{"compound": "amorphous MoO3 with 4.1 OH per nm² (a model of molybdenum's native oxide)", "system": "reaction O-[C3H9Si]* + HfCl4 → O-HfCl3* + [C3H9Si]Cl at a full inhibitor layer of (dimethylamino)trimethylsilane (bound by SiMe3(NMe2) + H* → SiC3H9* + C2H7N; 2.7 per nm²), 1.46 nm² cell, gas at 10 Pa", "method": "transition-state theory on HSE06-D3(BJ)//r²SCAN+rVV10", "remark": "not checked against measurements; an unconfirmed saddle; one patch of a glass that a learned potential made; with estimated vibrations", "common logarithm of the forward reaction rate coefficient (per second, from the adsorbed state) at 250 °C": -3.2}
{"compound": "individual Ti atom on a free-standing 1H-WS2 membrane with a defect cut from its upper face by removing one W and three S atoms bonded to it", "system": "where it lands from below", "method": "r²SCAN+rVV10", "Bader charge on the Ti atom [e]": 1.45, "site-projected moment of Ti (Hirshfeld scheme) [μB]": 0.29, "net magnetic moment (spin) [μB]": 2, "closest Ti–S distance [Å]": 2.32, "closest Ti–W distance [Å]": 3.06}
{"compound": "Nb", "space_group": "Im-3m, #229", "system": "C–vacancy complex", "method": "RPBE on rescaled r²SCAN geometries", "remark": "not checked against measurements", "log₁₀ c_v for 50% C trapping at 100 °C (c_v in vacancies per host atom)": -5.8, "log₁₀ c_v for 50% C trapping at 400 °C (c_v in vacancies per host atom)": -3.6, "log₁₀ c_v for 50% C trapping at 800 °C (c_v in vacancies per host atom)": -2.6}
{"compound": "OH-terminated amorphous Al2O3 (7.2 OH nm⁻²)", "system": "MoOCl4 adsorbed on a full inhibitor layer of aniline (bound by aniline + OH* → C6H6N* + H2O; 4.5 per nm²), less one molecule per cell,, 1.11 nm² cell, gas at 10 Pa", "method": "transition-state theory on r²SCAN+rVV10", "remark": "not checked against measurements; one patch of a glass that a learned potential made; the slab has a lower form; with estimated vibrations", "log10(θ) at adsorption-desorption equilibrium for the intact molecule, 400 °C, reactions ignored": -4.4}
{"compound": "Co", "space_group": "P63/mmc", "system": "Cr on Co's site at the basal ⟨a⟩ edge dislocation, Burgers vector 1/3⟨11-20⟩, line along ⟨1-100⟩, glide plane (0001), one defect per 8.7 Å of line", "method": "RPBE", "d_NN(Cr) at the dislocation core [Å]": 2.47, "Löwdin Q(Cr), core site [e]": 0.28, "m_Hirshfeld(Cr) at the dislocation core [μB]": 2.65, "distance r from the core center, most stable site [Å]": 4.3, "percentage excess in Voronoi volume at its preferred site in the pristine core [%]": 6.7}
{"compound": "splitting of chemisorbed SiH2F into adsorbed SiHF and a hydrogen adatom on Si-terminated Mo3Si(110)", "method": "RPBE//rev-vdW-DF2", "remark": "the top lies below the separated reactants or products", "activation barrier relative to the adsorbed reactant [eV]": 0.17}
{"compound": "GaSb", "space_group": "F-43m, #216", "system": "P substituting for Sb at the (110) antiphase boundary, charge 0", "method": "HSE06 on r²SCAN geometries (VASP)", "remark": "not checked against measurements", "ΔE_seg (site adjacent to the fault plane, nearest position, negative = segregation favored) [eV]": 0.147, "minimum segregation energy among sites near the fault, negative if attractive [eV]": -0.010}
{"compound": "cyclo[C(CHCH2)CHCHCHCH]_ad + O_ad → cyclo[C(CHCH)CHCHCHCH]_ad + OH_ad on the (0001) surface of Ru", "method": "rev-vdW-DF2", "remark": "this method missed its lab check", "activation energy relative to the separately adsorbed reactants [eV]": 1.62}
{"compound": "Sr-doped polar orthorhombic HfO2 (Pca2₁) with Sr on 3.12% of cation sites and charge-compensating vacancies on 1.56% of O sites", "system": "(001) film at +1% biaxial strain, one quasi-random Hf31SrO63 cell", "method": "r2SCAN meta-GGA", "remark": "not checked against measurements", "unit-cell parameter a [Å]": 5.312, "lattice parameter b [Å]": 5.086, "unit-cell edge c [Å]": 5.054}
{"compound": "a 4-atom Mg cluster on Si(111), with one H on each top Si atom", "system": "lowest form found, unreacted with the surface", "method": "HSE06+D3(BJ)//r²SCAN+rVV10", "remark": "the same calculation in r2SCAN+rVV10 missed its lab check; a larger cell may hold a lower, longer shape; rests on an intact structure that is metastable against reacting with the surface", "per-atom dissociation energy of the supported cluster into isolated adatoms [eV]": 0.22, "E_bind per atom, free-atom reference (positive = stable) [eV]": 0.52, "splitting energy into 2-atom + 2-atom adsorbed clusters [eV]": 0.38}
{"compound": "Al3Sc", "space_group": "Pm-3m, #221", "system": "C bound to the Al vacancy, C next to 3 Al and 2 Sc", "method": "r2SCAN meta-GGA", "Bader charge on C [e]": -2.76, "V_Bader(C) [Å³]": 19.1}
{"compound": "HfO2 in the monoclinic P21/c phase with cation-site fractions of 12.5% La and 6.25% Ti and a compensating O-site vacancy fraction of 3.12%", "system": "stress-free, one quasi-random Hf26La4Ti2O62 cell", "method": "r2SCAN meta-GGA", "remark": "not checked against measurements", "ε_∞ (mean)": 4.61}
{"compound": "InP", "system": "point defect Au_In, net spin 3 μB at charge +1 and 2 μB at charge 0", "method": "HISS", "remark": "the spin is unsure; such values missed their lab check", "emission FWHM at 0 K for electron capture in charge state +1 [eV]": 0.13}
{"compound": "aqueous [MoOF5]⁻ ion", "system": "octahedral, singlet", "method": "ωB97M-V/SMD//B3LYP-D4 with 12 explicit outer waters", "total intrinsic atomic orbital (IAO) charge on the outer waters [e]": -0.13}
{"compound": "Rh(CO)2 on Si-terminated MnP-type RhSi(011), axes b < a < c", "method": "rev-vdW-DF2", "Bader charge on the adsorbate (net) [e]": -0.38, "Δφ on adsorption at 1.58 nm² per adsorbate [eV]": 0.16, "highest harmonic wavenumber of the adsorbate [1/cm]": 2005}
{"compound": "reaction Mo(CH2CHCH2)Cp(CO)2* → Mo(CH2CHCH)Cp(CO)2* + H* on Mo(110) precovered with 1.1 (Cp) per nm²", "system": "1.75 nm² cell", "method": "harmonic transition-state theory on r²SCAN+rVV10//rev-vdW-DF2", "remark": "the same calculation in rev-vdW-DF2 missed its lab check on clean surfaces' barriers; may be too fast, as any rise to the separated fragments isn't counted", "log10(reaction probability per collision from the gas) at 300 °C, site blocking by the layer ignored": 0.0}
{"compound": "CH3NCH2 adsorbed on Ni/Si-terminated NiSi(010) (axes b < a < c)", "method": "rev-vdW-DF2", "shortest C-Si distance (adsorbate C, surface Si) [Å]": 1.93, "shortest N-Si distance (adsorbate N, surface Si) [Å]": 1.80, "shortest N-Ni distance (adsorbate N, surface Ni) [Å]": 2.20, "longest C-H bond length in the adsorbate [Å]": 1.11, "C–N bond distance in the adsorbate [Å]": 1.47}
{"compound": "am-InGaZnO4", "system": "Zn atom (bonded to 4 O; 3.07 Å from the defect) at an O vacancy holding one H (charge -1; as H on metal; the missing O was bonded to 2 In and 2 Zn; nearest metals Zn at 1.6 Å, Zn at 2.2 Å, In at 2.3 Å, In at 2.6 Å and Zn at 3.1 Å)", "method": "HSE06 on r²SCAN geometries", "remark": "such values missed their lab check; a learned potential made the glass; it may ionize in a larger cell; metals trap two of the electrons, and in HSE06 such forms are almost never as stable as charge +1; includes a lasting rearrangement of the glass", "zinc-67 quadrupolar coupling C_Q [MHz]": 24.9}
{"compound": "amorphous In-Ga-Zn oxide (In:Ga:Zn = 5:1:3)", "system": "In atom (bonded to 6 O; 3.36 Å from the defect) at interstitial H (charge -1; as H on metal; nearest metals In at 1.8 Å, In at 2.1 Å, Zn at 2.3 Å, In at 3.2 Å and In at 3.3 Å)", "method": "r2SCAN meta-GGA", "remark": "not checked against measurements; a learned potential made the glass; usually not the lowest form at this charge; includes a lasting rearrangement of the glass; without the cell's charged background, about 0.2 eV higher per unit of positive charge; with the core hole its sign may differ", "initial-state In 1s core-level binding energy shift relative to the In average in the defect-free film [eV]": -0.20, "In 1s binding energy shift without final-state effects, relative to the same atom in the absence of the defect [eV]": -0.06}
{"compound": "PCl3 adsorbed on bare NiAl(110)", "system": "coverage 1.08 per nm², intact", "method": "rev-vdW-DF2", "remark": "at best metastable, as a reacted form is lower in r2SCAN+rVV10", "shortest adsorbate–surface P–Ni distance [Å]": 2.13}
{"compound": "homogeneous gas-phase protolytic reaction between CuI and N2H4 producing Cu(NH2NH) and HI", "method": "PW6B95-D3(BJ)//ωB97X-D3(BJ)", "remark": "the same calculation in ωB97M-V missed its lab check on transition metals' reaction enthalpies", "H(products) − H(reactants) at 298 K [kJ mol⁻¹]": 185.9}
{"compound": "two-atom system of uncharged Br and Te in free space", "system": "lowest electronic state found", "method": "scalar-relativistic r²SCAN", "energy of the HOMO with the atoms 0.3 Å apart [eV]": -4.01, "energy of the HOMO with the atoms 0.35 Å apart [eV]": -2.58, "energy of the HOMO with the atoms 0.4 Å apart [eV]": -2.05, "energy of the HOMO with the atoms 0.45 Å apart [eV]": -3.20, "energy of the HOMO with the atoms 0.5 Å apart [eV]": -2.99, "energy of the HOMO with the atoms 0.6 Å apart [eV]": -3.59}
{"compound": "AlN", "space_group": "P6_3mc, #186", "system": "interstitial Na atom at the (10-10) inversion domain boundary (IDB* structure), charge +1", "method": "r2SCAN meta-GGA", "Bader charge on Na at the most stable fault site [e]": 0.77, "nearest-neighbor distance of Na at the most stable fault site [Å]": 2.12, "net atomic charge of Na from Bader analysis, far from the fault [e]": 0.76, "Na nearest-neighbour distance far from the fault plane [Å]": 2.098}
{"compound": "amorphous In-Ga-Zn oxide (In:Ga:Zn = 1:3:2)", "system": "Ga atom (bonded to 4 O; 2.55 Å from the defect) at an O vacancy holding two H (charge 0; as two H on metals; the missing O was bonded to 2 Ga and 1 Zn; nearest metals Ga at 1.9 Å, Ga at 2.0 Å, Zn at 2.2 Å, Ga at 3.1 Å and Ga at 3.2 Å)", "method": "r2SCAN meta-GGA", "remark": "not checked against measurements; a learned potential made the glass; with the core hole its sign may differ", "initial-state Ga 1s core-level binding energy shift relative to the Ga average in the defect-free film [eV]": -0.28, "Ga 1s binding energy shift without final-state effects, relative to the same atom in the absence of the defect [eV]": -0.03}